Within r2SCAN, monolayer NbOCl2 in the NbOI2 structure (at +2% strain along the metal-oxygen chain axis with the other axis held, uniform polarization reversal at fixed lattice) (remark: not checked against measurements) is found to have a switching barrier of 101.96 meV per 8-atom cell.

monolayer NbOBr2 in the NbOI2 structure (εxx = εyy = +2%, uniform P → −P switching in a fixed cell) was studied in PBEsol in Quantum ESPRESSO on VASP's geometries (remark: not checked against measurements), where its switching barrier equals 64.16 meV per 8-atom cell.